The reaction O-[C3H9Si]* + Hf(MeCp)2Me2 → O-Hf(MeCp)2Me* + [C3H9Si]Me (Hf(MeCp)2Me2 = dimethylbis(methylcyclopentadienyl)hafnium) at a full inhibitor layer of (dimethylamino)trimethylsilane (bound by SiMe3(NMe2) + H* → SiC3H9* + C2H7N; 2.8 per nm²), less one molecule per cell, on amorphous SiO2 with 4.1 OH per nm² (1.45 nm² cell, gas at 10 Pa) was studied in transition-state theory on ωB97M-V//r²SCAN+rVV10 (remark: not checked against measurements; a higher saddle may lie on the way; from a constrained structure, not a true saddle; one patch of a glass that a learned potential made; the slab has a lower form; with estimated vibrations), where its log10 of the net rate per site in s⁻¹, ignoring competing reactions (150 °C) equals -31.6, its log10 of the net rate per site in s⁻¹, ignoring competing reactions (250 °C) equals -26.0 and its log10 of the net rate per site in s⁻¹, ignoring competing reactions (350 °C) equals -22.2.